Computed values

| Compound | Symmetry | System | Method | DOS within ~0.4 eV of EF [states/eV per atom] |
|---|---|---|---|---|
| LaPt4Zn | Cmmm | - | r2SCAN | 0.395 |
| tetragonal V4Pt5Pd | P4/mmm | substitutional Ir on the Pt site (site 3 of 3), 20% Ir-doped | HSE06 | 0.527 |